First-principles data

Q: What does r2SCAN+U give for NaPu4Cl10 in I4/m?
A: The magnetization M is 1.53 μ_B/atom.

Q: What does r2SCAN+rVV10 give for AuI₂K₅O₂ in Pbam, #55?
A: The electron effective mass is 0.78 m_0.

Q: What does r2SCAN+rVV10 give for C₁₆H₁₁F₃N₂O₃ in P1̄, #2?
A: The ΔH_f is -0.29 eV per atom.

Q: What does r2SCAN+rVV10 give for Cl₆HgSbTl in P3̄1c, #163?
A: The mean Tl Bader volume is 32.6 Å³, the mean Hg Bader volume is 19.9 Å³, the mean Sb Bader volume is 18.8 Å³ and the mean Cl Bader volume is 33.0 Å³.

Q: What does r2SCAN give for AgCaIn₆ in P4/mmm, #123?
A: The ε_2 at 0.5 eV excluding the intraband (Drude) term is 80, the ε_2 at 0.75 eV excluding the intraband (Drude) term is 48, the ε_2 at 1 eV excluding the intraband (Drude) term is 42, the ε_2 at 1.25 eV excluding the intraband (Drude) term is 41, the ε_2 at 1.5 eV excluding the intraband (Drude) term is 40 and the ε_2 at 2 eV excluding the intraband (Drude) term is 27.

Task: estimate the r2SCAN result for SrAg2ZnIn in Imm2.
Answer: magnitude of the Zn quadrupole coupling constant 7.18 MHz, Zn NQR frequency ν_NQR (highest line) 2.07 MHz, EFG tensor eigenvalue V_zz for In 5.77 ×10²¹ V/m², asymmetry parameter of the electric field gradient at In 0.98, magnitude of the In quadrupole coupling constant 108 MHz and In NQR frequency ν_NQR (highest line) 16.4 MHz

Q: What does r2SCAN give for Ag₂La₃Zn₂ in Immm, #71?
A: The average Bader charge of La is 1.20 e, the average Bader charge of Ag is -1.19 e and the average Bader charge of Zn is -0.61 e.

Q: What does r2SCAN+rVV10 give for MnRbSbSe₃ in Cmc2₁, #36?
A: The magnetization M is 0.00 μ_B/atom.

Task: estimate the HSE06 result for AgF₆Ge in C2/m, #12.
Answer: largest magnitude of the magnetisation integrated over one Ag-centred atomic sphere 0.67 Bohr magnetons

Q: What does r2SCAN+rVV10 give for Cu2GeTe2Se in Cmc21?
A: The ε_2 at 3 eV excluding the intraband (Drude) term is 8.8 and the ε_2 at 5 eV excluding the intraband (Drude) term is 7.5.

Task: estimate the r2SCAN+rVV10 result for AuLaSe in P4/nmm, #129.
Answer: mean La Bader volume 20.6 Å³, mean Au Bader volume 24.9 Å³ and mean Se Bader volume 30.4 Å³

Task: estimate the r2SCAN+U shifted to the HSE06 gap result for AlO₄W in P2₁/c, #14.
Answer: theoretical absorption onset relative to the band gap 0.38 eV, E_onset (direct absorption, α = 10/μm) 3.25 eV, α_dir(589 nm) 1.5 per μm and η_max of an ideal 0.5 μm thick solar cell (direct transitions only) 13.0 %

Task: estimate the r2SCAN result for green phase BaCuHo₂O₅.
Answer: incompressibility 138 GPa

Q: What does HSE06 give for SrAl2SiS6 in C2/c?
A: The theoretical smallest valence-to-conduction band separation at the same k-point is 3.95 eV and the theoretical E_g^SOC is 3.95 eV.

Task: estimate the r2SCAN result for Bi₃Pd₁₂Y in P4/mmm, #123.
Answer: theoretical E_g 0.00 eV

Q: What does r2SCAN+U give for FeInCrF6 in C2?
A: The Cr 3d electron count per atom (filled states) is 3.9, the occupied Cr 3d band center relative to the valence band maximum is -3.45 eV, the F 2p electron count per atom (filled states) is 5.6 and the occupied F 2p band center relative to the valence band maximum is -5.23 eV.